CuHgPCl in P21/c
functional: r²SCAN+rVV10
theoretical electronic band gap: 0.33 eV

Cr6Si5 in Ibam
functional: DFT (r2SCAN)
remark: the magnetic order is undecided
total magnetic moment per atom: 0.26 μB/atom

AsB2P in I-42d
functional: DFT (r2SCAN)
shear modulus: 155 GPa
E: 349 GPa

IrMn2 in P-1
functional: DFT (r2SCAN)
theoretical electronic band gap: 0.00 eV

Bi6IrO12 in R-3
functional: hybrid DFT (HSE06)
volume: 14.1 A^3/atom

alpha-quartz germanium dioxide in P3_121
functional: DD-RSH-CAM with spin-orbit coupling
theoretical excess of the smallest direct bandgap over the fundamental bandgap at the DD-RSH-CAM level: 0.05 eV

BaCu3Ga5 in P2_1/m
functional: DFT (r2SCAN)
ΔEf: -0.30 eV atom⁻¹

Mn7Nb4Zr2 (01-12) in R-3m
functional: DFT (r2SCAN)
E_vac − EF: 3.96 eV